First-principles data

## B11 TiAu (100) surface in P4/nmm, no. 129, 8.3 Å film
r2SCAN+SOC results
work function: 3.74 eV